Computed values

α-quartz SiO₂, (Sn_Si–V_Si) defect complex, total spin moment of 0 μB in the 0 charge state and 1 μB in the -1 charge state
functional: HISS
remark: the same atoms are lower as another defect; this method missed its lab check
E(0/−1) - E_VBM: 3.67 eV
E_CBM - E(0/−1): 5.31 eV